First-principles data

* rock-salt MgO, defect pair of a Ga-on-Mg substitution and a F-on-O substitution, charge +1, spin 1/2, about C4v symmetry, nucleus: Mg with 1 F at 1.95 Å and 5 O at 1.99 to 2.10 Å, 4.49 Å from the atom with the most spin: HSE06 (remark: this charge is never the stable one; the isotropic part lacks core polarization) magnesium-25 hyperfine interaction along the principal axis of weakest coupling -2.55 MHz, intermediate-magnitude principal value of the ²⁵Mg hyperfine tensor -2.55 MHz, largest-magnitude ²⁵Mg A-tensor eigenvalue -3.17 MHz